Calculated properties

According to HSE06 hybrid DFT, the C_O–Ge_Al center in alpha-aluminum oxide (charge +1, spin 1, about C1 symmetry, nucleus: Al with 5 O at 1.79 to 1.99 Å and 1 C at 2.19 Å, 2.19 Å from the atom with the most spin) (remark: the isotropic part lacks core polarization) has a ²⁷Al principal hyperfine constant A_ii (smallest in magnitude) of 13.4 MHz, an intermediate-magnitude principal value of the ²⁷Al hyperfine tensor of 13.5 MHz and a ²⁷Al principal hyperfine constant A_ii (largest in magnitude) of 30.6 MHz. At the HSE06 hybrid DFT level, O on N's site next to Ti on Al's site in wurtzite AlN (P63mc) (charge 0, spin 1, about Cs symmetry, nucleus: Al with 4 N at 1.85 to 1.90 Å, 3.19 Å from the atom with the most spin) (remark: the isotropic part lacks core polarization) shows a ²⁷Al principal hyperfine constant A_ii (smallest in magnitude) of 2.68 MHz, an intermediate-magnitude principal value of the ²⁷Al hyperfine tensor of 3.77 MHz and a ²⁷Al principal hyperfine constant A_ii (largest in magnitude) of 4.00 MHz.